First-principles data

crystal & space group & system & method & remark & equilibrium activation energy Q for diffusion via Ni vacancies in the Ni-rich limit, measured from its lowest-energy site [eV] & Q (V_Ni mechanism, equilibrium, Si-rich, from the most stable site) [eV] \\
\hline
nickel disilicide (NiSi$_2$) & Fm$\bar{3}$m, cubic & Sc solute, rich limits set by the pure elements or spontaneous vacancies, ignoring other compounds & PBEsol on r2SCAN geometries & the same calculation in r2SCAN missed its lab check; this route is in doubt & 8.13 & 4.74 \\